crystal & case & functional & remark & result \\
\hline
[Cu(HSO4)(H2O)5]⁺(aq) = [Cu(SO4)(H2O)5](aq) + H⁺(aq) & ligand, in any protonation state: sulfate & r2SCAN-D4/SMD//B3LYP-D4 with 12 explicit outer waters & the same calculation in ωB97M-V/SMD missed its lab check; the method's mean absolute error on like measurements is 2.6 log units & pKa value at 25 °C -3.2 \\
NF3 adsorbed on 4H-SiC(0001), with one OH on each top Si atom & coverage 1.02 per nm², intact & HSE06-D3//r2SCAN+rVV10 & not checked against measurements; an idealized termination & E_ad (negative values indicate attraction to the surface) -0.14 eV \\